Simulation summary

Compound  Case  Functional  Remark  Length of the O–Zn bond [Å]  Length of the O–In bond [Å]  O–Si(ads) bond length [Å]
bare a-InGaZnO4  surface O atom (bonded to Zn and In, and to Si of the adsorbate; 0.9 Å below the adsorbate-free surface's top heavy atom) beside intact adsorbed SiH3(NiPr2), surface coverage 0.86 nm⁻²  r2SCAN+rVV10  one small patch, and a learned potential made the glass; partly dissociated, with a bond stretched by over 18%; at best metastable, as a reacted form is lower; a bond of the surface opens  1.94  2.14  1.67